Calculated properties

Fe₃Co₂Mn (space group P4/mmm), (001) plane strained biaxially by -2% by PBE → total magnetic moment per atom 2.0 μ_B/atom
RuAg (space group P4/mmm) by PBE (remark: doubtful) → total magnetic moment per atom 0.1 μ_B/atom
Na₂CuF₄ (space group P2₁/c), ε_[010] = +3%, uniaxial by SCAN → total magnetic moment per atom 0.1 μ_B/atom
Sr2TiRuO6 (space group P4/mmm) by r2SCAN → total magnetic moment per atom 0.2 μ_B/atom